First-principles data

Calculations on a supported Al_4 cluster on θ-TaN(0001) terminated by a complete NH layer at the next N positions (lowest-energy structure found, unreacted with the surface) with r2SCAN+rVV10 (remark: this method missed its lab check; rests on an intact structure that is metastable against reacting with the surface; the program warned about an electronic state; the slab's magnetism may be an artefact; an idealized termination) yield a binding energy per atom against isolated adatoms (positive if bound) of -0.60 eV, an energy to detach one atom as an isolated adatom of -0.55 eV, an energy per atom relative to the bulk metal of 0.33 eV, a binding energy per atom against free atoms (positive if bound) of 3.41 eV and an energy to split into adsorbed clusters of 2 and 2 atoms of -0.96 eV.
Calculations on Pt_3 on hydroxylated α-Al2O3(0001) (15.3 bridging OH nm⁻²) (lowest-energy structure found, unreacted with the surface) with r2SCAN+rVV10 (remark: this method missed its lab check) yield a binding energy per atom against isolated adatoms (positive if bound) of 1.35 eV, an energy to detach one atom as an isolated adatom of 2.24 eV, an energy per atom relative to the bulk metal of 2.77 eV and a binding energy per atom against free atoms (positive if bound) of 3.34 eV.
Calculations on a 5-atom Mo cluster on bare TiN(111), ending in Ti (lowest form found, unreacted with the surface) with RPBE (remark: the same calculation in r2SCAN+rVV10 missed its lab check; the program warned about an electronic state; the slab's magnetism may be an artefact) yield a binding energy per atom against isolated adatoms (positive if bound) of 0.92 eV and an energy to detach one atom as an isolated adatom of 1.03 eV.
Calculations on a 3-atom Rh cluster on chlorinated monoclinic HfO2(-111), with 2.3 terminal Cl and 6.9 bridging Cl per nm² (lowest-energy motif found, surface reactions not excluded) with DFT-PBEsol (remark: the same calculation in r2SCAN+rVV10 missed its lab check; may include a change of the surface itself; an atom lies within the surface; it reacts with the surface, and a lower structure may well be missing) yield a binding energy per atom against isolated adatoms (positive if bound) of 0.88 eV.
With rev-vdW-DF2, we obtain for 6-atom nickel nucleus on α-cristobalite SiO2(101) bearing 4.9 single (non-geminal) silanols per nm² (lowest-energy structure found, unreacted with the surface) (remark: the same calculation in r2SCAN+rVV10 missed its lab check; may include a change of the surface itself; rests on an intact structure that is metastable against reacting with the surface; the program warned about an electronic state) a binding energy per atom against isolated adatoms (positive if bound) of 1.31 eV, an energy to detach one atom as an isolated adatom of 1.73 eV, an energy per atom relative to the bulk metal of 2.07 eV, a binding energy per atom against free atoms (positive if bound) of 2.81 eV, an energy to split into adsorbed clusters of 4 and 2 atoms of 2.54 eV and an energy to split into adsorbed clusters of 3 and 3 atoms of 2.66 eV.
With RPBE, we obtain for cluster of 4 Al atoms on Ti(0001) (lowest-energy structure found, unreacted with the surface) (remark: the same calculation in r2SCAN+rVV10 missed its lab check; a larger cell may hold a lower, longer shape; the slab's magnetism may be an artefact) a binding energy per atom against isolated adatoms (positive if bound) of 0.21 eV, an energy to detach one atom as an isolated adatom of 0.31 eV, an energy per atom relative to the bulk metal of -0.31 eV, a binding energy per atom against free atoms (positive if bound) of 3.47 eV and an energy to split into adsorbed clusters of 2 and 2 atoms of 0.51 eV.
With rev-vdW-DF2, we obtain for Ni_2 cluster supported on a WS2 monolayer (lowest-energy structure found, unreacted with the surface) (remark: the same calculation in r2SCAN+rVV10 missed its lab check) a binding energy per atom against isolated adatoms (positive if bound) of 0.04 eV, an energy to detach one atom as an isolated adatom of 0.09 eV and an energy per atom relative to the bulk metal of 1.66 eV.
Calculations on Ag_4 cluster on uncovered β-Mo2N(001) (lowest-energy structure found, unreacted with the surface) with DFT-PBEsol (remark: the same calculation in r2SCAN+rVV10 missed its lab check) yield a binding energy per atom against isolated adatoms (positive if bound) of 0.04 eV, an energy to detach one atom as an isolated adatom of 0.42 eV, an energy per atom relative to the bulk metal of 0.15 eV and a binding energy per atom against free atoms (positive if bound) of 2.94 eV.